DFT results

Compound & Symmetry & System & Theory & Remark & Result & experiment \\
\hline
ordered MoS$_{0.5}$Se$_{1.5}$ & - & atomically thin sheet, +3% uniaxial strain along the shortest lattice vector & DFT-PBEsol & - & in-plane lateral strain -0.700 % & - \\
hexagonal diamond Si & P63/mmc & +3.6% biaxial strain in the (0001) plane, other dimensions held & DFT-HSE06 & - & calculated direct band gap 1.120 eV & unstrained Si (phase not stated): smallest direct gap 3.4 eV (4.2 K, at the Γ point) \\
zinc-blende InP & F-43m & -2% biaxial strain in the (001) plane & DFT-HSE06 & - & calculated band gap 1.4 eV & unstrained InP (F-43m): band gap 1.29 eV (298 K) \\
Ni$_2$InGe & No. 225 & - & RPBE & - & volume 15 Å³ per atom & - \\
Fe4CoPt2Ni & Cm & -1.5% biaxial strain in the (001) plane & DFT-PBEsol & - & magnetic moment per atom 1.7 Bohr magnetons per atom & - \\
HfWFe$_2$ & No. 123 & - & WC & - & volume 14 Å³ per atom & - \\
WZrGe$_2$ & No. 123 & P = 5 GPa & DFT-PBE & - & density of states within about 0.2 eV of the Fermi energy 0.666 states/eV per atom; average band velocity magnitude at E$_F$ 4.216 10⁵ m/s & - \\
Co$_3$PtGeSi$_3$ & No. 146 & +2.4% (0001) biaxial strain, out-of-plane dimension fixed & RPBE & - & density of states within about 0.2 eV of the Fermi energy 0.485 states/eV per atom & - \\
NbReS$_4$ & - & atomically thin sheet, +4.8% equibiaxial in-plane strain & DFT-r2SCAN & - & average electron effective mass 1.47 mₑ & - \\
Co4NiSi10 & Immm & +5.4% shear strain between [100] and [001] & DFT-PBEsol & - & mean NN distance 2.290 angstrom; shortest Si–X distance (X in the first shell) 2.280 angstrom; d$_{max}$ from Si to its first coordination shell 2.766 angstrom & - \\
Ca$_3$TiO$_5$ & No. 140 & - & DFT-PBEsol & - & calculated density 3.540 g/cm^3; mean NN distance 2.062 angstrom; lattice constant a 6.464 angstrom; unit cell dimension c 11.14 angstrom; mean radius of the first coordination shell around the calcium site 2.595 angstrom & - \\
B2 ScCd & - & - & SCAN & - & density of states within about 0.2 eV of the Fermi energy 0.725 states/eV per atom; average band velocity magnitude at E$_F$ 4.691 10⁵ m/s & - \\
Ni$_2$PAsSe$_6$ & No. 8 & - & rev-vdW-DF2 & - & calculated band gap 0.0 eV & - \\
CsCl-type RuTa & - & - & PBEsol+SOC & - & density of states within about 0.2 eV of the Fermi energy 1.491 states/eV per atom; average band velocity magnitude at E$_F$ 3.369 10⁵ m/s & - \\
TaMoSe2Te2 & P-6m2 & - & LDA+SOC & - & density of states within about 0.2 eV of the Fermi energy 0.524 states/eV per atom & - \\
Cu3TeS3Cl & R3m & +2% biaxial strain in the (0001) plane & WC & - & calculated direct band gap 0.856 eV & - \\
TlGaS$_2$ & No. 140 & - & GW (G₀W₀@PBE) & - & calculated direct band gap 1.424 eV & TlGaS2 (monoclinic, C2/c): smallest direct gap 2.62 eV (single crystal, low temperature, exciton peak plus estimated exciton binding energy, exciton absorption) \\
ordered GaP$_{0.25}$As$_{0.25}$Sb$_{0.5}$ & No. 82 & - & PET-OMat-S (machine-learned potential) & - & volume 26 Å³ per atom & - \\
ordered CdS$_{0.5}$Te$_{0.5}$ & No. 8 & +3% (010) biaxial strain, out-of-plane dimension fixed & DFT-PBEsol & - & E$_{strained}$ − E$_{unstrained}$ 15.55 meV/atom; average in-plane stress (tensile positive) 2.900 GPa & - \\
ordered CuIn$_{0.75}$Ga$_{0.25}$O$_2$ & No. 164 & +1.5% (0001) biaxial strain, out-of-plane dimension fixed & MACE-MPA-0 (machine-learned potential) & - & E$_{strained}$ − E$_{unstrained}$ 4.157 meV/atom; average in-plane stress (tensile positive) 3.121 GPa & - \\
Fe$_2$Au$_3$Ni$_3$ & No. 47 & - & DFT-PBE & doubtful: it includes the strain energy of another functional's geometry & enthalpy of formation 0.2 eV atom⁻¹ & - \\
CdI2 & - & sheet & DFT-PBEsol & without LO-TO splitting & highest optical phonon frequency at Γ 147 1/cm & - \\
YSc$_2$In$_3$N$_6$ & No. 8 & - & DFT-r2SCAN & doubtful: it includes the strain energy of another functional's geometry & enthalpy of formation -1.0 eV atom⁻¹ & - \\
Fe$_3$Co$_2$Ni$_7$ & No. 115 & +2.4% (001) biaxial strain, out-of-plane dimension fixed & MEAM (force field) & - & E$_{strained}$ − E$_{unstrained}$ 16.11 meV/atom; average in-plane stress (tensile positive) 8.995 GPa & - \\